Compound; Space group; Case; Functional; Remark; Result; experiment
Mg₂NiY; Cmcm; (1 1 0) slab, 11.1 Å thick; TM; -; work function 3.6 eV; -
Mg4Pd2Sn5; P2/m; Sb substituting for Sn (site 2 of 3), 1 in 15; PET-OMat-S (machine-learned potential); -; substitution energy 0.0 eV; -
ordered In₀.₇₅Ga₀.₂₅Te; Cmmm; -; r2SCAN; -; density of states within about 0.4 eV of the Fermi level 0.411 states/eV per atom; -
LaPd₄Sn₆; I4̄2m; -; MACE-MPA-0 (machine-learned potential); without LO-TO splitting; highest zone-center phonon 181 cm⁻¹; -
MgO₃Si post-perovskite; Cmcm; point defect Cr_Si, with 8.33% chromium; HSE06; -; "lattice constant a 2.692 Å; lattice constant b 9.100 Å; lattice constant c 6.671 Å; mean distance from the doped site to its 6 nearest neighbours 1.888 Å; change in volume per atom 1.034 %"; -
CuPN2; I-42d; V substituting for Cu, 1 in 8; HSE06; -; "calculated widest gap near the Fermi level 1.097 eV; calculated gap between filled and empty levels 0.711 eV; net spin moment of the cell 4 μB; largest spin moment on one atom 2.950 μB"; -
Fe2ZnGa; P4/mmm; neutral Fe vacancy, 32-atom cell; r2SCAN; -; "density of states within about 0.4 eV of the Fermi level 0.505 states/eV per atom; spin polarisation near the Fermi level -31.18 %; net spin moment of the cell 38.64 μB; largest spin moment on one atom 2.780 μB"; -
CuAl2-type NiTa₂; -; point defect Pd_Ni, substitution level 1/8; PBEsol; -; substitution energy 0.5 eV; -
MoN₆Nb₂Zr₃; P6̄m2; point defect V_N⁰ (site 2 of 3), 48-atom supercell; r2SCAN; -; "mean outward shift of the defect site's first shell of neighbours 0.008 Å; largest shift of a host atom 0.047 Å"; -
ZnSe; R3m; (11-20) surface, 8.0 Å film; LDA; doubtful: it includes the strain energy of another functional's geometry; surface energy 0.5 J/m²; ZnSe (F-43m): surface energy = 0.6 J/m² ((110) face, fracture energy, fracture experiments)
ordered Hf₀.₇₅Ti₀.₂₅Se₂; P3̄m1; -; optPBE-vdW; -; volume 25 Å³ per atom; -
Ag₂CeIn; Fm3̄m; -; PBEsol; -; lattice constant a 7.003 Å; a = 7.108 Å (L21 type (Heusler))
CuGaMn; P6̄m2; (112̄0) slab, 4.1 Å thick; AM05; doubtful: it includes the strain energy of another functional's geometry; surface energy 1.8 J/m²; -
InAl2P2As; P63mc; -; PBEsol; -; "transverse speed of sound in a polycrystal 3.136 km/s; elastic Debye temperature 367.4 K"; -
Heusler Co₂GaMn; -; point defect Re_Ga, with 12.5% rhenium; r2SCAN; -; "density of states within about 0.4 eV of the Fermi level 0.649 states/eV per atom; net spin moment of the cell 37.39 μB; largest spin moment on one atom 3.160 μB"; -
Cs2TcBr4I2; I4/mmm; (100) surface, 7.8 Å film; rev-vdW-DF2; -; density of states within about 0.2 eV of the Fermi level 1.584 states/eV per atom; -